- underdense amorphous InGaZnO4 of density 5.53 g/cm³, Ga atom (bonded to 4 O at 1.84 to 1.97 Å), defect-free, melt-quenched sample 5: r2SCAN with semicore states (remark: such values missed their lab check; a learned potential made the glass) ⁷¹Ga NMR quadrupolar coupling parameter C_Q -25.6 MHz
- two-atom system of uncharged Li and Y in free space, lowest-energy state found, μ > 0 for Y(δ+) polarity: scalar-relativistic r2SCAN μ at 2.4 Å separation -1.03 D
- C2H2 surface species on an WSi2(112) slab (tetragonal, Si-terminated): rev-vdW-DF2 (remark: this method missed its lab check) binding energy to the surface (negative if bound) -2.27 eV, E_f (vs. CH4(g), H2(g)) 2.23 eV
- reaction Al(CH3CH(CH2)CH3)3(g) + Co(CH2CHCH2)(CO)3(g) → CoAl(s) + 3 CH3C(CH2)CH3(g) + 3/2 C2H2(g) + 3 CO(g) + 5/2 H2(g): optB88-vdW//rev-vdW-DF2 (remark: this method missed its lab check, putting depositions too far uphill) reaction energy (electronic) 6.81 eV, reaction free energy ΔG(T = 200 °C, p_i = 1 bar for each gas) 0.44 eV, reaction free energy ΔG(T = 300 °C, p_i = 1 bar for each gas) -0.69 eV, reaction free energy ΔG(T = 400 °C, p_i = 1 bar for each gas) -1.83 eV
- reaction of H2O2 with GeH2(OH)(GeH3) in water to give H2O and GeH2(OOH)(GeH3), 1 mol dm⁻³ in pure water, undissociated forms, no explicit solvent: ωB97M-V/C-PCM//B3LYP-D4 (remark: checked against only a few measurements) ΔG_rxn at 25 °C 7.2 kJ mol⁻¹
- gas-phase dissociation GeMe(OMe)2⁻ → GeMe(OMe)⁻ + OCH3: ωB97M-V//ωB97X-D3(BJ) (remark: not checked against measurements) dissociation energy at 0 K 3.75 eV
- gaseous ZnMeCl, name: chloro(methyl)zinc: binary-encounter-Bethe (BEB) theory on Hartree-Fock orbitals with an ωB97M-V threshold (remark: not checked against measurements) total electron-impact ionization cross section at 12 eV 0.125 Å², total electron-impact ionization cross section at 15 eV 1.15 Å², total electron-impact ionization cross section at 20 eV 3.24 Å², total electron-impact ionization cross section at 30 eV 6.00 Å², total electron-impact ionization cross section at 50 eV 8.31 Å², total electron-impact ionization cross section at 70 eV 8.82 Å²
- single Sc atom on freestanding pristine monolayer 1T-PtS2, at the global energy minimum: r2SCAN+rVV10 d_⊥ from the sheet mid-plane 0.73 Å, QTAIM charge of Sc 1.81 e, site-projected moment of Sc (Hirshfeld scheme) 0.01 μ_B, total magnetic moment 1 μ_B, distance of closest approach between Sc and S atoms 2.45 Å, distance of closest approach between Sc and Pt atoms 2.48 Å
- film of HfO2 on SiO2-covered Si(110), O atom (bonded to 1 H at 0.97 Å and 2 Hf at 2.08 to 2.10 Å; bonded to the added H; 1.6 Å into the amorphous HfO2 from the SiO2/HfO2 interface nearest the channel's lower face) at interstitial H (charge +1; 1.0 Å into the amorphous HfO2 from the SiO2/HfO2 interface nearest the channel's lower face) in a stack: HSE06 ΔSCF (remark: atoms' shifts narrowly missed their lab check; one small model of the interface; includes this model's interface dipole) O 1s CLS vs. the average BE in the interior of the defect-free a-SiO2 layer atop the channel 0.54 eV
- Nb2N (P-31m, No. 162), bound H–vacancy pair, with the vacancy on the Nb site,, H with 3 Nb and 1 N neighbors: r²SCAN H vibrational energy ħω (lowest of three modes, frozen host lattice) 103 meV, second-lowest of the three local vibrational mode energies of H (host atoms fixed) 113 meV, ħω_max of the three H modes (fixed host) 171 meV
- Ru(10-15) with adsorbed CH3C(CH3)C(CH3)CH3: rev-vdW-DF2 (remark: this method missed its lab check on binding energies) Gibbs free energy change on adsorption (harmonic) at 200 °C and 10 Pa -0.59 eV, Gibbs free energy change on adsorption (harmonic) at 300 °C and 10 Pa -0.30 eV, Gibbs free energy change on adsorption (harmonic) at 400 °C and 10 Pa -0.01 eV
- 2 ML of pseudomorphic Ni on Cu(100): r2SCAN+rVV10 (remark: the added element's arrangement is assumed) WF 5.03 eV
- dissociation of SiI2N(C(CH3)(NCH3))(CH3)* into Me-amd* and SiI2* on the Si-terminated (011) surface of MnP-type RhSi (axes b < a < c), Me-amd: N,N'-dimethylacetamidinate: harmonic transition-state theory on optB88-vdW//rev-vdW-DF2 (remark: the same calculation in rev-vdW-DF2 missed its lab check on barriers) log10 of the forward rate constant in s⁻¹ at 200 °C 6.6, log10 of the forward rate constant in s⁻¹ at 300 °C 7.6, log10 of the forward rate constant in s⁻¹ at 400 °C 8.3, log10 k_b (s⁻¹ per site, unit coverages) at 300 °C 4.6
- wurtzite Al0.67Sc0.33N(0001) capacitor with short-circuited Al(111) electrodes, 8 cation planes thick, ordered alloy with zigzag chains of the rarer cation, fcc Al strained to fit the film, abrupt single-domain model, with 1/3 N removed and 1/3 O added for each outermost cation at its top interface, polarized away from the top interface: RPBE on r2SCAN+rVV10 geometries (remark: not checked against measurements; an electrode reconstructed in the reference capacitor) Δ(E_CBM − E_F) at the top interface relative to the stoichiometric termination -0.11 eV
- an O vacancy with added F near the interface of amorphous HfO2 on amorphous InGaZnO4, 2.4 Å into the amorphous InGaZnO4 from interface 1: HSE06 (remark: one site in one model; includes a wider rearrangement of the stack; a lower structure may be missing; not checked against measurements) E_b(F) at E_F = E_V of a-InGaZnO4 (vs. free F atom, E_b > 0 means bound) 1.89 eV, detachment energy of fluorine as a free atom when the Fermi level lies at midgap of amorphous InGaZnO4 3.21 eV, E_b(F) at E_F = E_C of a-InGaZnO4 (vs. free F atom, E_b > 0 means bound) 4.52 eV
- mono-H-terminated Si(100)-(2×1) (one H bonded to each dimer atom), etch step (*Si)Si(OH)3 + HF(g) → *SiH + SiF(OH)3(g) (HF breaking the last Si-Si back bond; once the site has reacted with 2 H2O), lateral cell area of 1.18 nm²: transition-state theory on ωB97M-V//r2SCAN+rVV10 (remark: r2SCAN+rVV10 missed its lab check on barriers) common logarithm of the reaction frequency per free site in s⁻¹ at 25 °C, gas supplied at 1 Torr -16.5, common logarithm of the reaction frequency per free site in s⁻¹ at 250 °C, gas supplied at 1 Torr -8.2, common logarithm of the reaction frequency per free site in s⁻¹ at 600 °C, gas supplied at 1 Torr -3.8, log10 of the surface reaction rate constant in s⁻¹ at 25 °C, from the adsorbed state -13.0, log10 of the surface reaction rate constant in s⁻¹ at 250 °C, from the adsorbed state -2.0, log10 of the surface reaction rate constant in s⁻¹ at 600 °C, from the adsorbed state 3.9
- alpha-quartz SiO2, N on the O site complexed with F in an interstitial position, charge -1, spin 1/2, about C1 symmetry, nucleus: N with 2 Si at 1.69 to 1.73 Å, part of the defect and with the most spin: DD-PBE0 on HSE06 geometries ¹⁴N isotropic hyperfine coupling constant 32.4 MHz, ¹⁴N dipolar HFCC A_dip (A∥ = A_iso + 2A_dip) 40.9 MHz, ¹⁴N nuclear quadrupole coupling constant 5.22 MHz, spin-up minus spin-down electron count in the atom's Voronoi cell 0.872 electrons
- the gas-phase dissociation GaMe2(OCH2CF3)⁺ → GaMe(OCH2CF3)⁺ + CH3: ωB97M-V//ωB97X-D3(BJ) (remark: not checked against measurements) dissociation energy at 0 K 0.66 eV
- cation–anion codoped Pca2₁ Hf0.5Zr0.5O2 (Nb on 12.5% of cation sites, N on 6.25% of anion sites), 0 GPa, one Hf14Zr14Nb4O60N4 quasirandom supercell, spatially uniform +P to −P switching, cross-plane oxygen motion through Pbcm: r2SCAN+rVV10 average anion displacement relative to the cations 0.683 Å, effective charge per anion over the polarization reversal path -2.03 e
- TiSi (Pnma, No. 62), bound N–vacancy pair, with the vacancy on the Si site,, N coordinated by 5 Ti: r²SCAN shortest nitrogen-titanium distance 1.91 Å, off-center displacement of N from the vacancy at the nearest ideal Si site 0.80 Å
- gas-phase reaction Hf(OMe)3(OEt) → Hf(OH)(OMe)3 + C2H4: PBE0-D3(BJ) absolute value of the TS imaginary frequency 1984 cm-1, d(C-H) of the breaking bond in the transition state 1.406 Å, d(O-C) of the breaking bond in the transition state 1.860 Å, O···H separation in the TS structure for the nascent bond 1.251 Å
- bare C54-TiSi2(001), I atom (bonded to Si, and to Ti of the surface; one of 2 alike) of intact adsorbed SiH2I2, coverage 0.64 per nm²: PBEsol ΔSCF on r2SCAN+rVV10 geometries (remark: its lab check passed, but had no case like this; the thin slab distorts; the surface is metastable, as it has a lower form; at best metastable, as a reacted form is lower) I 3d5/2 binding energy (referenced to the Fermi level, calibrated to one measured line) 620.78 eV
- amorphous In-Ga-Zn-O (In:Ga:Zn = 1:3:6), Ga atom (neighbours O at 1.78, 1.80 and 1.85 Å; H at 1.78 Å; nearest metal Zn at 3.04 Å; 1.78 Å from the defect) at an O vacancy holding one H (charge -1; as H on metal; the missing O was bonded to 1 Ga and 3 Zn; nearest metals Ga at 1.8 Å, Zn at 1.9 Å, Zn at 2.2 Å, Zn at 2.6 Å and Zn at 3.3 Å): LAK on r2SCAN geometries (remark: such values missed their lab check; a learned potential made the glass; metals trap two of the electrons, and in HSE06 such forms are almost never as stable as charge +1) ⁷¹Ga NMR quadrupolar coupling parameter C_Q 27.5 MHz, quadrupolar asymmetry parameter η_Q 0.83
- bare Mo(110), reaction Hf(NMe2)4 → C8H23HfN4* + H* (by C-H scission; Hf(NMe2)4 = tetrakis(dimethylamido)hafnium) at a full inhibitor layer of pyridine (bound by pyridine → C5H4N* + ½ H2; 4.6 per nm²), less one molecule per cell,, 1.54 nm² cell: r2SCAN+rVV10 reacting C-H distance at the transition state 1.58 Å, reacting H-Mo distance at the transition state 1.97 Å, reacting C-Mo distance at the transition state 3.30 Å
- alpha-Al2O3 (R-3c), Zn on Al's site next to a vacancy of O, charge -1: r²SCAN (remark: such values missed their lab check, which had only other elements) initial-state ΔE_B(Al 2p), defective minus perfect crystal, for a single atom 2.2 Å from the defect centre (lower signed value of 2 site types there) -0.37 eV, Al 2p BE shift vs. defect-free bulk in the initial-state approximation (single atom 2.2 Å from the defect centre, higher-valued of 2 environments at this distance) -0.27 eV, Al 2p initial-state CLS (binding-energy scale, perfect-crystal reference) of one atom at a distance of 2.4 Å from the defect centre -0.21 eV, Al 2p initial-state CLS (binding-energy scale, perfect-crystal reference) of one atom at a distance of 3.4 Å from the defect centre -0.87 eV, Al 2p initial-state CLS (binding-energy scale, perfect-crystal reference) of one atom at a distance of 3.8 Å from the defect centre -0.65 eV, Al 2p initial-state CLS (binding-energy scale, perfect-crystal reference) of one atom at a distance of 4.7 Å from the defect centre -0.66 eV
- Mo5Si3 (I4/mcm, No. 140), Si antisite on the Mo site, site point group -42m, Wyckoff multiplicity 4: PBEsol + dilute-defect thermodynamics (remark: not checked against measurements) apparent defect formation energy at 300 °C, stoichiometric composition 1.38 eV, effective formation energy at 300 °C with 0.2 at.% excess Mo 2.70 eV, effective formation energy at 300 °C with 0.2 at.% excess Si 0.00 eV
- wurtzite-structure AlN containing 12.5 at.% magnesium and 12.5 at.% silicon relative to total cations, zero external stress, random alloy modelled by one Al36Mg6Si6N48 SQS: PBEsol (remark: not checked against measurements) a 3.123 Å, unit-cell edge c 4.993 Å
- gaseous SiH3(NCO), name: (isocyanato)silane: PBE0-D3(BJ)//ωB97X-D3(BJ) (remark: not checked against measurements) vertical ionization potential 10.91 eV, adiabatic ionization energy (AIE) 10.66 eV
- amorphous HfO2/amorphous InGaZn4O7 heterostructure, mean line of the regular In atoms inside the amorphous InGaZn4O7 in a stack: r2SCAN ΔSCF on HSE06 geometries (remark: one small model of the interface) In 3d core-level shift vs. InCl3 gas (solid BE from the a-InGaZn4O7 VBM, gas BE from the vacuum level) -10.29 eV
- clean W(110) surface, C atom (in CH3Al; bonded to 3 H and Al) of reacted AlMe3 (split into CH3Al (on W) and 2 × CH3 (on W)), surface concentration Γ = 0.88 nm⁻²: PBEsol ΔSCF on r2SCAN+rVV10 geometries (remark: its lab check passed, but had no case like this; other products may be lower) C 1s binding energy (referenced to the Fermi level, calibrated to one measured line) 283.57 eV
- amorphous In-Ga-Zn oxide (In:Ga:Zn = 5:1:6), In atom (bonded to 4 O and 1 H; to 5 O without the defect; 1.89 Å from the defect) at an O vacancy holding one H (charge +1; as H on metal; the missing O was bonded to 1 In, 1 Ga and 1 Zn; nearest metals Ga at 1.8 Å, In at 2.0 Å, Zn at 2.8 Å, In at 3.4 Å and Zn at 3.7 Å): HSE06 on r2SCAN geometries (remark: such values missed their lab check, which had only other elements; a learned potential made the glass) ¹¹⁵In nuclear quadrupole coupling constant (C_Q) -264 MHz
- rutile TiO2, (110) film strained 50% of the way to the lattice of IrO2, space group Cmm2, the ideal rutile cell's axes a ≤ b, single domain at 0 K and fixed strain: r2SCAN+rVV10 with PBEsol's Born charges and ε∞ (remark: this method missed its lab check; the cell is polar, so this may be a frozen ferroelectric's response; undoped rutile TiO2 comes out much too soft) average static permittivity ⟨ε_s⟩ 177, out-of-plane static dielectric constant 197, static relative permittivity along the a axis 182, static dielectric constant along b 182, static permittivity parallel to the c axis 168